We ran derived from diffusion Monte Carlo on cohesion (with LDA's fixed nodes) and from the RPA on formation and cohesion (on r2SCAN's orbitals) on chalcopyrite BeSiN2 and found that its shortfall of the RPA's cohesive energy is 0.19 eV per atom. When MgSi2B12 (Cmc21) is calculated with derived from diffusion Monte Carlo on cohesion (with LDA's fixed nodes) and from the RPA on formation and cohesion (on r2SCAN's orbitals), the shortfall of the RPA's cohesive energy is 0.37 eV per atom. We ran derived from diffusion Monte Carlo on cohesion (with LDA's fixed nodes) and from the RPA on formation and cohesion (on r2SCAN's orbitals) on Ca2BO3F (Pnma) and found that its shortfall of the RPA's cohesive energy is 0.32 eV per atom. We ran derived from diffusion Monte Carlo on cohesion (with LDA's fixed nodes) and from the RPA on formation and cohesion (on r2SCAN's orbitals) on rock salt MgSe and found that its shortfall of the RPA's cohesive energy is 0.14 eV per atom. We ran derived from diffusion Monte Carlo on cohesion (with LDA's fixed nodes) and from the RPA on formation and cohesion (on r2SCAN's orbitals) on SrAl2SiO3N2 (P212121) and found that its shortfall of the RPA's cohesive energy is 0.26 eV per atom. We ran derived from diffusion Monte Carlo on cohesion (with LDA's fixed nodes) and from the RPA on formation and cohesion (on r2SCAN's orbitals) on MgBaO2 (P3121) and found that its shortfall of the RPA's cohesive energy is 0.12 eV per atom. When BaSiP2O8 (C2/m) is calculated with derived from diffusion Monte Carlo on cohesion (with LDA's fixed nodes) and from the RPA on formation and cohesion (on r2SCAN's orbitals), the shortfall of the RPA's cohesive energy is 0.29 eV per atom. We ran derived from diffusion Monte Carlo on cohesion (with LDA's fixed nodes) and from the RPA on formation and cohesion (on r2SCAN's orbitals) on beta-SrBr2 (Fm-3m) and found that its shortfall of the RPA's cohesive energy is 0.26 eV per atom.